Calculated properties

trigonal indium gallium aluminum arsenide (InGaAlAs3) [P3m1, No. 156], (11-20) face, 6.2 Å thick film by DFT-PBE -> CBM depth below vacuum 4.58 eV
hexagonal LiCNS [P63mc, No. 186] by DFT-HSE06 -> computed largest gap near EF 5.457 eV, computed energy gap between occupied and unoccupied states 5.457 eV
rhombohedral BFO, Sn_Bi, 1/6 substitution by PBEsol+U -> total spin moment per cell 0.997 Bohr magnetons, largest atomic spin magnetic moment 4.186 Bohr magnetons
tetragonal lanthanum yttrium arsenide (La3YAs4) [I4/mmm, No. 139], Hf_Y, 1/4 substitution by MACE-MPA-0 (machine-learned potential) -> energy of substitution 1.45 eV